Computed values

diamond (C), S-O pair (SC–OC), charge +1, Cs symmetry, atom: the defect's O, with 2 C as neighbours by HSE06 at r2SCAN's lattice -> single-atom (Einstein) wavenumber (stiffest axis, with all other atoms held) 967 cm-1